Computed values

An O atom (bonded to 2 In, 1 Ga and 2 Zn; to 2 In, 1 Ga and 1 Zn without the defect; 2.43 Å from the defect) at an O vacancy (charge +2; the missing O was bonded to 1 In, 1 Ga and 2 Zn; nearest metals Zn at 2.1 Å, Zn at 2.2 Å, Ga at 2.2 Å, In at 2.3 Å and Ga at 2.9 Å) in amorphous phase of InGaZnO4 (3 K/ps quench) was studied in r2SCAN meta-GGA (remark: such values missed their lab check; a learned potential made the glass), where its C_Q(¹⁷O) equals -1.95 MHz and its η_Q equals 0.49.